Calculated properties

Crystal, Space group, Theory, Onset of direct absorption at 1 per μm [eV], Theoretical onset above band gap [eV], Onset of direct absorption at 10 per μm [eV], Direct absorption at 589 nm [per μm], Efficiency of an ideal solar cell 0.5 μm thick by direct absorption [%]
Rb3Ca2PaO6, C2/m, r2SCAN shifted to the HSE06 gap, 5.40, 0.10, 6.27, 0.00, 0.0
Rb2Co3F8, C2/m, r2SCAN+U shifted to the HSE06 gap, 5.22, 0.44, 8.08, 0.00, 0.0